Simulation summary

* oxygen vacancy with incorporated fluorine near the interface between amorphous Al$_{2}$O$_{3}$ and the amorphous InGaZnO$_{4}$ beneath it, 0.2 Å into the a-InGaZnO$_{4}$ from interface 1: HISS (remark: one site in one model; not checked against measurements) dissociation energy for release of a free F atom, defect charge q = +1 in both initial and final states 6.17 eV, F binding energy with E$_{F}$ at the conduction band edge of a-InGaZnO$_{4}$ (free-atom reference, positive = bound) 5.31 eV